First-principles data

r2SCAN+rVV10 run on ZrSnPtSe6 (Cm) finished: E_f = -0.79 eV atom⁻¹
PET-MAD-S 1.6 (machine-learned potential) run on CuPd₃ (P6₃/mmc, hexagonal) finished: E_f = -0.06 eV atom⁻¹